Compound & System & Functional & Remark & Hf 4f7/2 binding energy (referenced to the vacuum level of the adsorbate-free surface, calibrated to one measured line) [eV] \\
\hline
aminated monoclinic HfO2(001), with 3.8 bridging NH2 and 3.8 bridging OH per nm² & surface Hf atom (bonded to 5 O and N, and to Cl of the adsorbate; 1.2 Å below the adsorbate-free surface's top heavy atom) beside reacted HCl (split into Cl (on Hf) and H (on O)), coverage 0.95 per nm² & HSE06 ΔSCF on r2SCAN+rVV10 geometries & its lab check passed, but had no case like this; the surface is metastable, as it has a lower form; its calibration, in a metal, may not carry over; other products may be lower; less sure for a transition metal in a compound & 20.97 \\